Simulation summary

1. GaAl2As3 in P3m1: r2SCAN V/N 22.8 A^3/atom
2. Si3C2Sn in P3m1, at 4 GPa: PBEsol calculated energy band gap 0.00 eV